DFT results

We ran PBE, for the best-conducting or the mean polarisation on Al6PtCa (P4/mmm) (wavelength: 633, thickness: 10) and found that its first plasmon energy Ep (best-conducting or mean polarisation) is 14.45 eV.